First-principles data

Q: What does PBEsol, quasi-harmonic to first order give for LaRu2Si2 (space group I4/mmm)?
A: The orientationally averaged linear TEC α at T = 300 K (GGA-PBEsol) is 6.9 10⁻⁶/K, the PBEsol mean coefficient of linear thermal expansion (CLTE) between 300 and 1000 K is 7.3 10⁻⁶/K, the GGA-PBEsol mean Grüneisen coefficient at 300 K is 1.25 and the (∂P/∂T)_V at 300 K from PBEsol is 2.68 MPa/K.

Task: estimate the PBEsol, quasi-harmonic to first order result for HoB2C2 (space group P4/mbm).
Answer: orientationally averaged linear TEC α at T = 300 K (GGA-PBEsol) 6.2 10⁻⁶/K, PBEsol mean coefficient of linear thermal expansion (CLTE) between 300 and 1000 K 7.7 10⁻⁶/K and GGA-PBEsol mean Grüneisen coefficient at 300 K 1.24

Task: estimate the PBEsol, quasi-harmonic to first order result for Sm2ThAlC (space group P4/mmm).
Answer: orientationally averaged linear TEC α at T = 300 K (GGA-PBEsol) 5.0 10⁻⁶/K, PBEsol mean coefficient of linear thermal expansion (CLTE) between 300 and 1000 K 5.3 10⁻⁶/K, GGA-PBEsol mean Grüneisen coefficient at 300 K 0.75 and (∂P/∂T)_V at 300 K from PBEsol 1.19 MPa/K

Task: estimate the PBEsol, quasi-harmonic to first order result for AgCd (space group Pnma).
Answer: orientationally averaged linear TEC α at T = 300 K (GGA-PBEsol) 21.6 10⁻⁶/K and GGA-PBEsol mean Grüneisen coefficient at 300 K 2.65
Experiment gives AgCd (Pm-3m) a linear thermal expansion coefficient of 20 10⁻⁶/K (293 K).

Q: What does PBEsol, quasi-harmonic to first order give for Sc2AlSi2 (space group P4/mbm)?
A: The orientationally averaged linear TEC α at T = 300 K (GGA-PBEsol) is 10.5 10⁻⁶/K, the PBEsol mean coefficient of linear thermal expansion (CLTE) between 300 and 1000 K is 11.6 10⁻⁶/K and the GGA-PBEsol mean Grüneisen coefficient at 300 K is 1.55.

Task: estimate the PBEsol, quasi-harmonic to first order result for AuCu3-type YIn3.
Answer: orientationally averaged linear TEC α at T = 300 K (GGA-PBEsol) 17.7 10⁻⁶/K, PBEsol mean coefficient of linear thermal expansion (CLTE) between 300 and 1000 K 18.1 10⁻⁶/K, GGA-PBEsol mean Grüneisen coefficient at 300 K 1.91 and (∂P/∂T)_V at 300 K from PBEsol 3.28 MPa/K
Experimentally, YIn3 (Pm-3m) has a linear thermal expansion coefficient of 18.2 10⁻⁶/K (293 K, X-ray diffraction).

Q: What does PBEsol, quasi-harmonic to first order give for Nb2BN (space group Cmcm)?
A: The orientationally averaged linear TEC α at T = 300 K (GGA-PBEsol) is 5.8 10⁻⁶/K, the PBEsol mean coefficient of linear thermal expansion (CLTE) between 300 and 1000 K is 7.0 10⁻⁶/K and the GGA-PBEsol mean Grüneisen coefficient at 300 K is 1.80.

Task: estimate the PBEsol, quasi-harmonic to first order result for Zr5Bi3As (space group P6_3/mcm).
Answer: orientationally averaged linear TEC α at T = 300 K (GGA-PBEsol) 11.8 10⁻⁶/K, PBEsol mean coefficient of linear thermal expansion (CLTE) between 300 and 1000 K 12.3 10⁻⁶/K, GGA-PBEsol mean Grüneisen coefficient at 300 K 2.00 and (∂P/∂T)_V at 300 K from PBEsol 3.71 MPa/K

Task: estimate the PBEsol, quasi-harmonic to first order result for Sc3SnB (space group Pm-3m).
Answer: orientationally averaged linear TEC α at T = 300 K (GGA-PBEsol) 9.1 10⁻⁶/K, PBEsol mean coefficient of linear thermal expansion (CLTE) between 300 and 1000 K 9.9 10⁻⁶/K and GGA-PBEsol mean Grüneisen coefficient at 300 K 1.28

Q: What does PBEsol, quasi-harmonic to first order give for Cu2HgIn3 (space group Pmma)?
A: The orientationally averaged linear TEC α at T = 300 K (GGA-PBEsol) is 19.7 10⁻⁶/K, the GGA-PBEsol mean Grüneisen coefficient at 300 K is 2.07 and the (∂P/∂T)_V at 300 K from PBEsol is 4.16 MPa/K.

Q: What does PBEsol, quasi-harmonic to first order give for ThRuBN (space group P4/nmm)?
A: The orientationally averaged linear TEC α at T = 300 K (GGA-PBEsol) is 6.2 10⁻⁶/K, the PBEsol mean coefficient of linear thermal expansion (CLTE) between 300 and 1000 K is 7.1 10⁻⁶/K, the GGA-PBEsol mean Grüneisen coefficient at 300 K is 1.63 and the (∂P/∂T)_V at 300 K from PBEsol is 4.11 MPa/K.

Task: estimate the PBEsol, quasi-harmonic to first order result for Ba2DyTaO6 (space group I4/m).
Answer: orientationally averaged linear TEC α at T = 300 K (GGA-PBEsol) 9.5 10⁻⁶/K, GGA-PBEsol mean Grüneisen coefficient at 300 K 1.75, coefficient of linear thermal expansion parallel to the a axis at 300 K calculated with PBEsol 17.7 10⁻⁶/K, CTE along b at 300 K (PBEsol) 17.7 10⁻⁶/K and αc (300 K, PBEsol) -6.9 10⁻⁶/K

Q: What does PBEsol, quasi-harmonic to first order give for Dy2AlSi2 (space group Immm)?
A: The orientationally averaged linear TEC α at T = 300 K (GGA-PBEsol) is 10.4 10⁻⁶/K, the PBEsol mean coefficient of linear thermal expansion (CLTE) between 300 and 1000 K is 11.2 10⁻⁶/K and the GGA-PBEsol mean Grüneisen coefficient at 300 K is 1.51.

Task: estimate the PBEsol, quasi-harmonic to first order result for B1 ScSb.
Answer: orientationally averaged linear TEC α at T = 300 K (GGA-PBEsol) 10.7 10⁻⁶/K, PBEsol mean coefficient of linear thermal expansion (CLTE) between 300 and 1000 K 11.2 10⁻⁶/K and GGA-PBEsol mean Grüneisen coefficient at 300 K 1.41

Q: What does PBEsol, quasi-harmonic to first order give for Sr3TbHg3Tl (space group R-3m)?
A: The orientationally averaged linear TEC α at T = 300 K (GGA-PBEsol) is 20.7 10⁻⁶/K, the GGA-PBEsol mean Grüneisen coefficient at 300 K is 1.78 and the (∂P/∂T)_V at 300 K from PBEsol is 2.55 MPa/K.

Q: What does PBEsol, quasi-harmonic to first order give for Hf3Si2 (space group P4/mbm)?
A: The orientationally averaged linear TEC α at T = 300 K (GGA-PBEsol) is 7.3 10⁻⁶/K, the PBEsol mean coefficient of linear thermal expansion (CLTE) between 300 and 1000 K is 7.9 10⁻⁶/K and the GGA-PBEsol mean Grüneisen coefficient at 300 K is 1.48.